DFT results

Q: What does TM give for TaPt2Se3Te3 (Cm) (remark: doubtful: it includes the strain energy of another functional's geometry)?
A: The formation enthalpy is -0.4 eV atom⁻¹.

Q: What does DFT-PBEsol give for LaLuN2 (P4/mmm)?
A: The formation enthalpy is -1.5 eV atom⁻¹.

Q: What does MACE-MPA-0 (machine-learned potential) give for NbMo3 (Immm)?
A: The formation enthalpy is -0.1 eV atom⁻¹.

Experimentally, CdSe (α, P63mc) has a formation enthalpy of -142 kJ/mol (298.15 K, third-law evaluation of vapour pressures, Knudsen torsion effusion).
Task: estimate the MACE-MPA-0 (machine-learned potential) result for zincblende cadmium selenide (remark: doubtful: it includes the strain energy of another functional's geometry).
Answer: formation enthalpy -0.6 eV atom⁻¹

Q: What does DFT-PBEsol give for UFeGa (P-62m)?
A: The formation enthalpy is -0.2 eV atom⁻¹.

Q: What does OFR2 give for Zn7BeSe7Te (P3m1) (remark: doubtful: it includes the strain energy of another functional's geometry)?
A: The formation enthalpy is -0.7 eV atom⁻¹.

Task: estimate the DFT-PBEsol result for ZrCrPt6 (P4/mmm).
Answer: formation enthalpy -0.6 eV atom⁻¹

Task: estimate the DFT (LDA) result for NbMoN2 (Pmma) (remark: doubtful: it includes the strain energy of another functional's geometry).
Answer: formation enthalpy -1.1 eV atom⁻¹

Q: What does TM give for Cs3RuO4 (I4/mmm) (remark: doubtful: it includes the strain energy of another functional's geometry)?
A: The formation enthalpy is -1.3 eV atom⁻¹.

Task: estimate the SOGGA result for Mg4La2NdPd4 (Immm) (remark: doubtful: it includes the strain energy of another functional's geometry).
Answer: formation enthalpy -0.5 eV atom⁻¹

Task: estimate the DFT-PBEsol result for In2ZrSnF10 (C2/m).
Answer: formation enthalpy -2.7 eV atom⁻¹

Q: What does RPA@PBEsol give for Ru3Ge (Fm-3m) (remark: doubtful: it includes the strain energy of another functional's geometry)?
A: The formation enthalpy is 0.2 eV atom⁻¹.

Task: estimate the DFT (LDA) result for Ba2In7Sn (P-4m2) (remark: doubtful: it includes the strain energy of another functional's geometry).
Answer: formation enthalpy -0.4 eV atom⁻¹

Task: estimate the rMS-RPBEl result for MnGeSb2O8 (Cmmm) (remark: not the ground state; doubtful: it includes the strain energy of another functional's geometry).
Answer: formation enthalpy -1.3 eV atom⁻¹

Task: estimate the DFT (LDA) result for C10H12N4O5Se (P1) (remark: doubtful: it includes the strain energy of another functional's geometry).
Answer: formation enthalpy -0.5 eV atom⁻¹

Task: estimate the DFT-PBEsol result for Mg2GaAl2 (P2/m).
Answer: formation enthalpy 0.0 eV atom⁻¹

Task: estimate the r2SCAN+rVV10 result for TaV2C2 (R-3m) (remark: doubtful: it includes the strain energy of another functional's geometry).
Answer: formation enthalpy -0.6 eV atom⁻¹

Task: estimate the N12 result for Sr2SiPtO6 (I4/m).
Answer: formation enthalpy -2.1 eV atom⁻¹

Task: estimate the DFT-r2SCAN result for Y3Rh2CuIn3 (P-62m).
Answer: formation enthalpy -0.8 eV atom⁻¹

Q: What does DFT-PBEsol give for Y2SeH4 (R-3m)?
A: The formation enthalpy is -1.1 eV atom⁻¹.

Q: What does DFT-PBEsol give for Gd2Ag2In (P4/mbm)?
A: The formation enthalpy is -0.4 eV atom⁻¹.

Q: What does PET-OMat-S (machine-learned potential) give for ZrTi3B2 (P1) (P1-ordered, unlike-pair fraction 46%)?
A: The formation enthalpy is -0.5 eV atom⁻¹.

Q: What does DFT-PBEsol give for Fe4PtPd3 (C2/m)?
A: The formation enthalpy is -0.1 eV atom⁻¹.

Q: What does DFT (LDA) give for Ag5Cu3 (P2/m) (remark: doubtful: it includes the strain energy of another functional's geometry)?
A: The formation enthalpy is 0.1 eV atom⁻¹.

Q: What does DFT-PBEsol give for Ti7Bi (I4/mmm)?
A: The formation enthalpy is -0.1 eV atom⁻¹.

Q: What does MACE-MPA-0 (machine-learned potential) give for Ba2BiAsO6 (Fm-3m)?
A: The formation enthalpy is -2.1 eV atom⁻¹.

Task: estimate the optPBE-vdW result for Sc2Si3 (Immm) (remark: doubtful: it includes the strain energy of another functional's geometry).
Answer: formation enthalpy -0.6 eV atom⁻¹

Q: What does TM give for AsSb2Te4 (R-3m) (remark: doubtful: it includes the strain energy of another functional's geometry)?
A: The formation enthalpy is 0.0 eV atom⁻¹.

Task: estimate the SevenNet-l3i5 (machine-learned potential) result for Ba2Ni3PtP8 (P-4m2).
Answer: formation enthalpy -0.7 eV atom⁻¹

Experimentally, ThOI2 (phase not stated) has a formation enthalpy of -992.4 kJ/mol (298 K).
Task: estimate the SevenNet-l3i5+D3(BJ) (machine-learned potential) result for ThOI2 (R3m).
Answer: formation enthalpy -2.5 eV atom⁻¹

Task: estimate the PET-OMat-S (machine-learned potential) result for VNi2 (I4/mmm).
Answer: formation enthalpy -0.2 eV atom⁻¹

Task: estimate the LAK result for MoWIr4In2 (P4/mmm) (remark: doubtful: it includes the strain energy of another functional's geometry).
Answer: formation enthalpy -0.2 eV atom⁻¹